boron nitride (BN) (space group Cmc2$_1$), neutral boron self-interstitial (B$_\text{i}$), (11$\bar{2}$0)-oriented, in-plane biaxial strain of +1%, supercell size 32 atoms by PBEsol => computed width of the largest electronic gap close to E$_F$ 1.633 eV, computed energy separation between the highest filled and lowest empty states 0.000 eV; vs experiment: undoped BN (hexagonal, P63/mmc): band gap = 6.4 eV (approximate)
FeCoB$_2$ (space group Pmn2$_1$), neutral vacant iron site (Va$_\text{Fe}$), 32-atom simulation cell, with respect to the elemental phases by PBEsol => E$_{form}$ 1.85 eV
TiTaS$_2$Te$_2$ (space group C2/m), 2D sheet, 1L by PBE+D3(BJ) => heat of formation -0.77 eV atom⁻¹
Cs$_2$Pt$_3$S$_4$ (space group Fmmm) by PBEsol => total (electronic + ionic) dielectric constant 9.8